Calculated properties

We ran BEEF-vdW on Mo3Ge2Si4 (001) [I4/mmm] (11.9 Å film) and found that its electron work function is 4.8 eV.
We ran vdW-DF on an isolated sheet of NbMo2Se4Te2 [Cm] (1 layer) and found that its electron work function is 5.1 eV.
We ran r²SCAN on MgY5Sc4 (110) [P4/mmm] (9.7 Å film) and found that its electron work function is 2.9 eV.
When the (100) surface of SrZn3 [Pmmn] (8.6 Å film) is calculated with r²SCAN, the electron work function is 3.3 eV.
We ran PBEsol on BaAu3Ge (100) [I4mm] (7.1 Å film) and found that its electron work function is 3.6 eV.
We ran r²SCAN on the (100) surface of Ag3Zn4Al4 [P-1] (9.4 Å film) and found that its electron work function is 4.4 eV.
We ran LDA on titanium(II) selenide (110) [Pnma] (7.5 Å film) and found that its electron work function is 4.0 eV.
We ran HSE06 on the (110) surface of NiAu4Cu5 [P4/mmm] (6.2 Å film) and found that its electron work function is 4.8 eV.
We ran PBEsol on the (11-20) surface of VMoN2 [P-6m2] (4.2 Å film) and found that its electron work function is 4.1 eV.
We ran PBEsol on the (110) surface of Ag5Te2Se [C2/c] (8.7 Å film) and found that its electron work function is 5.1 eV.
When the (11-20) surface of ScAuIn [P-6m2] (7.0 Å film) is calculated with HSE06, the electron work function is 4.1 eV.
We ran HSE06 on TaRhCoZn (110) [F-43m] (8.5 Å film) (remark: doubtful) and found that its electron work function is 4.5 eV.
We ran PBEsol on the (110) surface of Ba2LuWO6 [Fm-3m] (11.7 Å film) and found that its electron work function is 3.4 eV.
When a (11-20) thin film of SrAu2Ga2Sn (about 9 Å thick) is calculated with HSE06, the electron work function is 3.8 eV.
When ZrNb2C3 (010) [Immm] (4.5 Å film) is calculated with HSE12s+SOC, the electron work function is 3.1 eV.
We ran r²SCAN on PdAu6In2 (100) [C2/m] (8.9 Å film) and found that its electron work function is 4.5 eV.
When Ir4Cu (101) [I4/m] (6.4 Å film) is calculated with vdW-DF-cx, the electron work function is 4.5 eV.
We ran r2SCAN+SOC on HfTi2Si2 (101) [P4/mbm] (9.0 Å film) and found that its electron work function is 3.7 eV.
When LaRhPdSi2 (100) [I-4m2] (8.3 Å film) is calculated with PBEsol, the electron work function is 4.0 eV.
When the (001) surface of BiCoO3 [Pnma] (10.6 Å film) is calculated with PBEsol (remark: doubtful: this method may have relaxed the cell to another structure than the given one), the electron work function is 4.7 eV.
When Nb4GaGe (101) [P4/mcc] (6.0 Å film) is calculated with optB88-vdW, the electron work function is 4.2 eV.
When a (110) film of VPd2Cu (about 8 Å thick, with Li for the outermost Cu) is calculated with HSE06, the electron work function is 3.8 eV.
When Pt2Cu13 (010) [P-1] (10.7 Å film) is calculated with HSE06, the electron work function is 4.5 eV.
We ran HSEsol on Ce2Pd2Pb (100) [P4/mbm] (11.7 Å film) and found that its electron work function is 2.8 eV.